Simulation summary

When HfZrTiGeO8 in #47 is calculated with PBE (remark: doubtful: the cell and its end members may not have kept one structure), the energy of mixing from Hf2TiGeO8 and Zr2TiGeO8 in the Pmmm structure is 0.054 meV/atom.